Computed values

r2SCAN gives BiAuO2 (C2/m) a calculated minimum direct energy gap of 1.98 eV.
HSE06 predicts that BiBr3 (Immm) has a calculated minimum direct energy gap of 2.21 eV.
HSE06 predicts that TaO$_2$I (Cmcm) has a calculated minimum direct energy gap of 1.88 eV.
HSE06 predicts that PbLaO$_2$Br (Cmcm) has a calculated minimum direct energy gap of 4.53 eV, a calculated density of 7.00 g/cc and an energy above the convex hull of competing phases of 26 meV/atom.
HSE06 gives PrGaO3 (Pnma) (remark: 4f levels left out) a calculated minimum direct energy gap of 5.55 eV and a calculated band gap with SOC of 5.49 eV.
r2SCAN+rVV10 gives LiTeI (P4$_1$) a calculated minimum direct energy gap of 1.68 eV.
r2SCAN gives K$_3$Lu(BO$_3$)$_2$ (Pnnm) a calculated minimum direct energy gap of 3.77 eV.
Experiment gives BiOBr (P4/nmm) a smallest direct gap of 3.0 eV (293 K, optical absorption) and a density of 8.08 g/cm³ (288 K). HSE06+D3 predicts that tetragonal BiOBr has a calculated minimum direct energy gap of 3.30 eV, a calculated density of 8.45 g/cc and an energy above the convex hull of competing phases of -94 meV/atom.
HSE06 predicts that Rb$_3$Nb$_3$O$_6$(BO$_3$)$_2$ (P31m) has a calculated minimum direct energy gap of 4.10 eV.
HSE06 gives AlAsO$_4$ (Cmmm) a calculated minimum direct energy gap of 3.58 eV.
r2SCAN gives Zr2SnO6 (P312) a calculated minimum direct energy gap of 3.98 eV.
HSE06+D3 predicts that LiYSnBr$_6$ (P312) has a calculated minimum direct energy gap of 3.80 eV, a calculated density of 4.30 g/cc and an energy above the convex hull of competing phases of 20 meV/atom.
HSE06 gives MgTaO(PO$_4$)F$_2$ (Cmce) a calculated minimum direct energy gap of 5.39 eV and a calculated band gap with SOC of 5.30 eV.
HSE06 predicts that Cs2Mg(SeO3)2 (R-3m) has a calculated minimum direct energy gap of 6.03 eV.
HSE06 gives Tl$_2$Si$_2$O$_7$ (C2/m) a calculated minimum direct energy gap of 3.18 eV.
r2SCAN+rVV10 gives Si$_2$B$_2$O$_7$ (P1) a calculated minimum direct energy gap of 6.70 eV.
r2SCAN predicts that La$_2$IO$_6$Cl (P2$_1$/c) has a calculated minimum direct energy gap of 3.19 eV.
HSE06 predicts that NaAuH$_3$ (C2/m) has a calculated minimum direct energy gap of 0.65 eV.
HSE06 predicts that Sn2(BF4)F3 (P3m1) has a calculated minimum direct energy gap of 5.56 eV.
r2SCAN gives orthorhombic KAlO$_2$ a calculated minimum direct energy gap of 4.92 eV.
r2SCAN+rVV10 predicts that RbTl$_3$(TeO$_3$)$_2$ (P6$_3$/m) has a calculated minimum direct energy gap of 2.84 eV.
As measured, AgGaTe2 (I-42d) has a band gap of 1.32 eV (chalcopyrite, direct). HSE06 gives chalcopyrite AgGaTe$_2$ a calculated minimum direct energy gap of 1.24 eV.
HSE06 gives CH$_3$NH$_3$SnI$_3$ (Pm) a calculated minimum direct energy gap of 0.85 eV.
HSE06 gives Tl2ZnGeTe4 (I-42m) a calculated minimum direct energy gap of 0.72 eV.